## SrSi7N10 in Pc, La on Sr's site, in the growth that favours it most
r2SCAN with HSE06 band edges results
remark: further charges may be stable
formation energy with Fermi level at valence band top (charge +1): -2.18 eV

## (100) monoclinic VOF$_{3}$ surface in P2$_{1}$/c, terminated by F over O, from the bulk band edges
r2SCAN+rVV10 results
ionization potential: 10.23 eV